First-principles data

We ran LDA on rhombohedral gallium sulfide (GaS) in No. 166 (+2.4% strain along the [11-20] axis, no transverse cell relaxation) and found that its strain-induced change in total energy is 3.946 meV/atom, its applied uniaxial stress (σ > 0 for tension) is 2.581 GPa and its hole eff. mass (directional harmonic avg.) is 0.333 m₀.
We ran LAK on tetragonal Rh-Sn compound RhSn2 in No. 140 (biaxially strained by +2% in the (001) plane) (remark: doubtful) and found that its strain-induced change in total energy is 9.372 meV/atom.
When SiO2 in Ia-3d (-0.75% biaxial strain in the (111) plane) is calculated with r2SCAN, the strain-induced change in total energy is 0.630 meV/atom and the average in-plane stress (tensile positive) is -0.735 GPa.
When rhombohedral zinc tin chloride (ZnSnCl6) in No. 148 (biaxially strained by +3% in the (0001) plane) is calculated with PET-OMat-S (machine-learned potential), the strain-induced change in total energy is 4.489 meV/atom and the average in-plane stress (tensile positive) is 0.915 GPa.
When monoclinic tin cadmium telluride (Sn5CdTe6) in No. 12 (+3% strain along the [010] axis, no transverse cell relaxation) is calculated with SG4, the strain-induced change in total energy is 6.396 meV/atom and the applied uniaxial stress (σ > 0 for tension) is 2.258 GPa.
We ran r2SCAN-L on antiperovskite SnCa3O (+0.75% uniaxial strain parallel to [111]) and found that its strain-induced change in total energy is 0.369 meV/atom and its applied uniaxial stress (σ > 0 for tension) is 0.952 GPa.
When tetragonal Sc2OS2 in No. 129 (+3.6% equibiaxial strain in (001), other strain components zero) is calculated with TM, the strain-induced change in total energy is 30.39 meV/atom and the average in-plane stress (tensile positive) is 7.590 GPa.
When La2CoNiCu2Si4 in P4mm (+3% biaxial strain in the (110) plane) is calculated with LDA, the strain-induced change in total energy is 17.10 meV/atom and the average in-plane stress (tensile positive) is 5.761 GPa.
When monoclinic Sc-Au-Zn compound Sc2Au2Zn3 in No. 12 (biaxially strained by -2.4% in the (100) plane) is calculated with PET-OMAD-S (machine-learned potential), the strain-induced change in total energy is 8.944 meV/atom and the average in-plane stress (tensile positive) is -3.590 GPa.
We ran PET-OMat-S (machine-learned potential) on Mo3Co2NiSi3 in P3m1 (+1% uniaxial strain along [1-100]) and found that its strain-induced change in total energy is 0.341 meV/atom and its applied uniaxial stress (σ > 0 for tension) is 0.776 GPa.
When cubic copper chromium selenide (CuCr2Se4) in No. 227 (-0.75% uniaxial strain parallel to [111]) is calculated with PET-OMat-S (machine-learned potential), the strain-induced change in total energy is 0.187 meV/atom and the applied uniaxial stress (σ > 0 for tension) is -0.458 GPa.
When Ti3Te4 in R-3 (-1% biaxial strain in the (0001) plane) is calculated with PET-OMat-S (machine-learned potential), the strain-induced change in total energy is 0.700 meV/atom and the average in-plane stress (tensile positive) is -0.393 GPa.
We ran r2SCAN on tetragonal lead oxide (PbO2) in No. 141 (biaxially strained by +1% in the (100) plane) and found that its strain-induced change in total energy is 1.987 meV/atom and its average in-plane stress (tensile positive) is 1.930 GPa.
We ran PBEsol on monoclinic In5BAs6 in No. 6 (+2% equibiaxial strain in (001), other strain components zero) and found that its strain-induced change in total energy is 7.730 meV/atom and its average in-plane stress (tensile positive) is 2.587 GPa.
We ran r2SCAN on WAu4 in I4/m (+2% uniaxial strain along [100]) and found that its strain-induced change in total energy is 1.271 meV/atom and its applied uniaxial stress (σ > 0 for tension) is 1.297 GPa.
We ran PBEsol on corundum-type Ta2Mg4O9 (biaxially strained by -1.5% in the (0001) plane) and found that its strain-induced change in total energy is 5.691 meV/atom and its average in-plane stress (tensile positive) is -5.505 GPa.
When FeNi4Zn3 in P4/mmm (+2% biaxial strain in the (001) plane, other dimensions held) is calculated with SevenNet-l3i5 (machine-learned potential), the strain-induced change in total energy is 8.844 meV/atom and the average in-plane stress (tensile positive) is 5.674 GPa.
We ran PET-OMat-S (machine-learned potential) on orthorhombic titanium nickel germanide (Ti3Ni4Ge4) in No. 71 (biaxially strained by -1% in the (001) plane) and found that its strain-induced change in total energy is 2.544 meV/atom and its average in-plane stress (tensile positive) is -2.926 GPa.
When rhombohedral Sc-Ag-Mg-Al compound Sc4Ag2MgAl in No. 166 (+2.25% strain along the [11-20] axis, no transverse cell relaxation) is calculated with PET-OMat-S (machine-learned potential), the strain-induced change in total energy is 3.885 meV/atom and the applied uniaxial stress (σ > 0 for tension) is 2.592 GPa.
We ran PET-OMat-S (machine-learned potential) on triclinic BaSi7P10 in No. 1 (+1.6% equibiaxial strain in (001), other strain components zero) and found that its strain-induced change in total energy is 4.381 meV/atom and its average in-plane stress (tensile positive) is 2.029 GPa.
When Cd2Al2SiGeO8F2 in C2 (-0.8% uniaxial strain along [010]) is calculated with PET-OMAD-S (machine-learned potential), the strain-induced change in total energy is 0.506 meV/atom and the applied uniaxial stress (σ > 0 for tension) is -1.839 GPa.
We ran PET-OMat-S (machine-learned potential) on hexagonal La2O3 (biaxially strained by -1% in the (11-20) plane) and found that its strain-induced change in total energy is 1.422 meV/atom and its average in-plane stress (tensile positive) is -1.405 GPa.
We ran PET-OMat-S (machine-learned potential) on orthorhombic gallium tin bismuth arsenide (Ga2Sn4BiAs) in No. 39 (biaxially strained by +2.4% in the (001) plane) and found that its strain-induced change in total energy is 6.032 meV/atom and its average in-plane stress (tensile positive) is 1.194 GPa.
We ran EAM (force field) on monoclinic Fe-Ni compound Fe7Ni3 in No. 12 (+1% uniaxial strain parallel to [001]) and found that its strain-induced change in total energy is 0.540 meV/atom and its applied uniaxial stress (σ > 0 for tension) is 1.390 GPa.
We ran optPBE-vdW on trigonal Ga6N2P3As in No. 156 (+4.5% [1-100]/[0001] shear strain) and found that its strain-induced change in total energy is 4.942 meV/atom and its shearing stress is 1.883 GPa.
We ran SevenNet-l3i5 (machine-learned potential) on beta-MoMgO4 in No. 12 (+3% uniaxial strain parallel to [100]) and found that its strain-induced change in total energy is 3.621 meV/atom and its applied uniaxial stress (σ > 0 for tension) is 2.783 GPa.
We ran r2SCAN on monoclinic scandium tantalum oxide (ScTaO4) in No. 4 (+4.5% [100]/[010] shear strain) and found that its strain-induced change in total energy is 9.991 meV/atom and its shearing stress is 6.428 GPa.
When orthorhombic Sc3AsSeS in No. 44 (biaxially strained by -1.5% in the (001) plane) is calculated with SevenNet-0 (machine-learned potential), the strain-induced change in total energy is 3.400 meV/atom and the average in-plane stress (tensile positive) is -1.865 GPa.
When hexagonal Ta2N in No. 162 (+1.2% uniaxial strain parallel to [1-100]) is calculated with PET-MAD-S 1.6 (machine-learned potential), the strain-induced change in total energy is 1.527 meV/atom and the applied uniaxial stress (σ > 0 for tension) is 3.035 GPa.
We ran SevenNet-0 (machine-learned potential) on B19 RhMo in No. 51 (biaxially strained by +2% in the (100) plane) and found that its strain-induced change in total energy is 12.89 meV/atom and its average in-plane stress (tensile positive) is 6.712 GPa.
We ran PBEsol on tetragonal Co-Pd compound Co5Pd in No. 123 (biaxially strained by +3% in the (110) plane) (remark: doubtful) and found that its strain-induced change in total energy is 14.98 meV/atom.
We ran PET-MAD-S 1.6 (machine-learned potential) on tetragonal magnesium carbide (MgC2) in No. 136 (biaxially strained by +0.75% in the (110) plane) and found that its strain-induced change in total energy is 0.906 meV/atom and its average in-plane stress (tensile positive) is 1.467 GPa.